According to LDA, Ge3Si3N8 [R3, No. 146] (+0.5% strain applied along the [0001] axis) has a calculated bandgap of 2.90 eV.